Calculated properties

Zr<sub>2</sub>WSi<sub>2</sub> (P4/mbm)
functional: MS-B86bl
density of states within about 0.4 eV of the Fermi level: 0.365 states/eV per atom

BaMnAs<sub>2</sub>O<sub>8</sub> (C2/m), (100) slab, 4.0 Å thin film
functional: r2SCAN
remark: not the ground state
electron affinity: 6.46 eV

AgPbSeF (P4/nmm), (100) slab, 12.3 Å thin film
functional: HSE06
mean distance to the nearest neighbour: 2.493 Å
distance between the film's outermost nuclei: 10.72 Å
shortest distance between two atoms: 2.229 Å

Ti<sub>6</sub>Bi<sub>2</sub>N, (0001)-oriented film, thickness ≈ 14 Å, indices referred to the ordered cell
functional: LDA
density of states within about 0.2 eV of the Fermi level: 1.249 states/eV per atom

Sc<sub>2</sub>Ag<sub>2</sub>HfZrS<sub>8</sub> (C2/m)
functional: SCAN
remark: doubtful: it includes the strain energy of another functional's geometry
energy of formation: -1.62 eV/atom

YIrZn (P31m), neutral native yttrium interstitial (Y<sub>i</sub>), 27-atom simulation cell
functional: r²SCAN+SOC
remark: doubtful: a label or description may not fit the structure that was computed
density of states within about 0.4 eV of the Fermi level: 0.506 states/eV per atom

OsO<sub>2</sub>Cl<sub>2</sub>, substitutional selenium on the chlorine site (SeCl) in a sheet, 1/8 substitution
functional: LDA
remark: doubtful
work function: 6.57 eV

copper(II) tantalate (Immm), substitutional silver on the copper site (AgCu) (site 2 of 2), 1/4 substitution
functional: TASK
calculated widest gap near the Fermi level: 1.525 eV
calculated gap between filled and empty levels: 0.358 eV
measured: undoped CuTa2O6 (phase not stated): band gap 2.4 eV (approximate)